Simulation summary

When the (3-2-12) facet of rhombohedral Hf6InN [#148] (Hf6InN-terminated, with Hf6InN beneath) is calculated with DFT (r2SCAN), the outward relaxation of surface N atoms relative to the slab center is 0.16 Å and the outward relaxation of surface In atoms relative to the slab center is 0.03 Å.
When a missing Be atom in wurtzite BeTe [#186] is calculated with r2SCAN with HSE06 band edges, the number of unpaired electrons per defect of charge -1 is 1 and the number of unpaired electrons per defect of charge -2 is 0.00.